First-principles data

Formula & Space group & Case & Theory & Shortest bromine-nitrogen distance [angstrom] & Shortest bromine-tantalum distance [angstrom] & Distance from Br to the nearest ideal N lattice site (vacant) [angstrom] & Separation between the bromine atom and the closest vacant tantalum lattice site [angstrom] \\
\hline
TaN & P-6m2 & Br migration by the interstitial mechanism, at rest Br takes a site of N and pushes that atom out, at the highest saddle for diffusion in three dimensions, Br next to 5 N and 5 Ta, host N/Ta displaced off the lattice sites & r2SCAN & 2.19 & 2.28 & 1.20 & 1.2 \\